1. 4H-silicon carbide, Si_C-Al_Si associate, lowest-energy configuration for each charge state: r2SCAN (remark: not checked against measurements) lowest principal value of the elastic dipole (positive if it expands the crystal) (charge +1, Fermi level at the valence band top) 0.3 eV, middle principal value of the elastic dipole (positive if it expands the crystal) (charge +1, Fermi level at the valence band top) 32.7 eV, highest principal value of the elastic dipole (positive if it expands the crystal) (charge +1, Fermi level at the valence band top) 32.7 eV
2. polar orthorhombic hafnium oxide (Pca2₁, No. 29), Sc_Hf-F_O associate, lowest-energy configuration for each charge state: HSE06 (remark: not checked against measurements) lowest principal value of the elastic dipole (positive if it expands the crystal) (charge 0) -1.9 eV, middle principal value of the elastic dipole (positive if it expands the crystal) (charge 0) 1.1 eV, highest principal value of the elastic dipole (positive if it expands the crystal) (charge 0) 2.5 eV
3. ordered Hf₀.₅Zr₀.₅O₂ (Pc, No. 7), La_Hf-C_O associate, ordered alloy, lowest-energy configuration for each charge state: HSE06 (remark: the pair may not be bound; not checked against measurements) lowest principal value of the elastic dipole (positive if it expands the crystal) (charge -3, Fermi level at the valence band top) 22.7 eV, middle principal value of the elastic dipole (positive if it expands the crystal) (charge -3, Fermi level at the valence band top) 35.8 eV, highest principal value of the elastic dipole (positive if it expands the crystal) (charge -3, Fermi level at the valence band top) 43.2 eV
4. wurtzite gallium nitride (P6₃mc, No. 186), Sn_Ga-Mn_Ga associate, lowest-energy configuration for each charge state: DD-r2SCAN (remark: not checked against measurements) lowest principal value of the elastic dipole (positive if it expands the crystal) (charge 0) 13.4 eV, middle principal value of the elastic dipole (positive if it expands the crystal) (charge 0) 13.6 eV, highest principal value of the elastic dipole (positive if it expands the crystal) (charge 0) 14.4 eV
5. α-alumina (R3̄c, No. 167), N_O-Ga_Al associate, lowest-energy configuration for each charge state: DD-r2SCAN (remark: not checked against measurements) lowest principal value of the elastic dipole (positive if it expands the crystal) (charge -1, Fermi level at the valence band top) 3.6 eV, middle principal value of the elastic dipole (positive if it expands the crystal) (charge -1, Fermi level at the valence band top) 13.0 eV, highest principal value of the elastic dipole (positive if it expands the crystal) (charge -1, Fermi level at the valence band top) 14.6 eV
6. zinc-blende indium phosphide (F4̄3m, No. 216), Vac_P-N_P associate, lowest-energy configuration for each charge state: HSE06 lowest principal value of the elastic dipole (positive if it expands the crystal) (charge -1, Fermi level at the valence band top) -25.1 eV, middle principal value of the elastic dipole (positive if it expands the crystal) (charge -1, Fermi level at the valence band top) -24.1 eV, highest principal value of the elastic dipole (positive if it expands the crystal) (charge -1, Fermi level at the valence band top) -12.9 eV
7. diamond-cubic germanium (Fd3̄m, No. 227), Rh_Ge center, lowest-energy configuration for each charge state: r2SCAN (remark: the spin is unsure) lowest principal value of the elastic dipole (positive if it expands the crystal) (charge -1, Fermi level at the valence band top) -7.7 eV, middle principal value of the elastic dipole (positive if it expands the crystal) (charge -1, Fermi level at the valence band top) -5.9 eV, highest principal value of the elastic dipole (positive if it expands the crystal) (charge -1, Fermi level at the valence band top) 8.3 eV
8. β-gallium oxide, Zn_Ga-N_O associate, lowest-energy configuration for each charge state: DD-r2SCAN (remark: not checked against measurements) lowest principal value of the elastic dipole (positive if it expands the crystal) (charge 0) -3.2 eV, middle principal value of the elastic dipole (positive if it expands the crystal) (charge 0) 7.7 eV, highest principal value of the elastic dipole (positive if it expands the crystal) (charge 0) 13.2 eV
9. beta-silicon nitride (P6₃/m, No. 176), Ge_Si-B_Si associate, lowest-energy configuration for each charge state: r2SCAN (remark: not checked against measurements) lowest principal value of the elastic dipole (positive if it expands the crystal) (charge -1, Fermi level at the valence band top) -5.2 eV, middle principal value of the elastic dipole (positive if it expands the crystal) (charge -1, Fermi level at the valence band top) -4.2 eV, highest principal value of the elastic dipole (positive if it expands the crystal) (charge -1, Fermi level at the valence band top) -4.1 eV
10. α-quartz SiO2 (P3221), C on Si's site next to Ga on Si's site, in its lowest form at each charge: DD-r2SCAN (remark: not checked against measurements) lowest principal value of the elastic dipole (positive if it expands the crystal) (charge -1, Fermi level at the valence band top) -7.3 eV, middle principal value of the elastic dipole (positive if it expands the crystal) (charge -1, Fermi level at the valence band top) -5.3 eV, highest principal value of the elastic dipole (positive if it expands the crystal) (charge -1, Fermi level at the valence band top) 0.6 eV
11. wurtzite zinc oxide, Vac_Zn-Sc_Zn associate, in the lowest-energy configuration along its migration path: PBEsol (remark: a rival form or path lies close; not checked against measurements) lowest principal value of the elastic dipole (positive if it expands the crystal) (charge -1, Fermi level at the valence band top) -2.9 eV, middle principal value of the elastic dipole (positive if it expands the crystal) (charge -1, Fermi level at the valence band top) 2.6 eV, highest principal value of the elastic dipole (positive if it expands the crystal) (charge -1, Fermi level at the valence band top) 3.2 eV
12. B1 magnesium oxide, F_O-Al_Mg associate, lowest-energy configuration for each charge state: r2SCAN (remark: not checked against measurements) lowest principal value of the elastic dipole (positive if it expands the crystal) (charge 0) 7.0 eV, middle principal value of the elastic dipole (positive if it expands the crystal) (charge 0) 7.2 eV, highest principal value of the elastic dipole (positive if it expands the crystal) (charge 0) 17.5 eV
13. wurtzite AlN (P63mc), Be on Al's site next to S on N's site, in its lowest form at each charge: r2SCAN (remark: not checked against measurements) lowest principal value of the elastic dipole (positive if it expands the crystal) (charge 0) 7.9 eV, middle principal value of the elastic dipole (positive if it expands the crystal) (charge 0) 8.1 eV, highest principal value of the elastic dipole (positive if it expands the crystal) (charge 0) 11.1 eV
14. rhombohedral perovskite lanthanum aluminate, Sr_La-F_O associate, lowest-energy configuration for each charge state: HSE06 (remark: rough, as the host's stress is far from linear; depends on the cell's size; not checked against measurements) lowest principal value of the elastic dipole (positive if it expands the crystal) (charge 0) -7.8 eV, middle principal value of the elastic dipole (positive if it expands the crystal) (charge 0) -5.0 eV, highest principal value of the elastic dipole (positive if it expands the crystal) (charge 0) 16.6 eV
15. monoclinic ZrO2 (P21/c), Cl on O's site next to Mg on Zr's site, in its lowest form at each charge: r2SCAN (remark: the supercell may bias an open shell's anisotropy; unreliable, as a carrier is only weakly bound; not checked against measurements) lowest principal value of the elastic dipole (positive if it expands the crystal) (charge -2, Fermi level at the valence band top) 3.3 eV, middle principal value of the elastic dipole (positive if it expands the crystal) (charge -2, Fermi level at the valence band top) 12.8 eV, highest principal value of the elastic dipole (positive if it expands the crystal) (charge -2, Fermi level at the valence band top) 18.1 eV
16. hexagonal La2O3 (P-3m1), interstitial Ta, in the lowest form on its migration path: r2SCAN (remark: a rival form or path lies close; the supercell may bias an open shell's anisotropy; not checked against measurements) lowest principal value of the elastic dipole (positive if it expands the crystal) (charge +2, Fermi level at the valence band top) 3.8 eV, middle principal value of the elastic dipole (positive if it expands the crystal) (charge +2, Fermi level at the valence band top) 3.8 eV, highest principal value of the elastic dipole (positive if it expands the crystal) (charge +2, Fermi level at the valence band top) 18.1 eV